compound, symmetry, case, functional, remark, result
α-cristobalite SiO2(101) with 4.9 single silanols per nm², -, "reaction O-H* + Sn(OMe)4 → O-Sn(OMe)3* + MeOH (first ligand exchange), 1.63 nm² cell", r2SCAN+rVV10, this method missed its lab check on barriers, "activation energy from the adsorbed state 0.40 eV; transition state energy ETS referenced to the non-interacting reactants -1.35 eV; reverse barrier from the adsorbed products 0.49 eV; overall barrier height including desorption, max(Ej − Ei) over all states i and later states j 0.85 eV"
HfO2, Pca21, "La on Hf's site, net spin 2 μB at charge +1 and 1 μB at charge 0, in a metastable form at charge 0", DD-r2SCAN, the same atoms are lower as another defect; from an extrapolated curve; such values missed their lab check, "Franck–Condon shift dFC in charge state +1, from the geometry of charge state 0 1.17 eV; dimensionless Huang–Rhys coupling constant S for the defect relaxing in charge state +1 from its charge 0 geometry 33"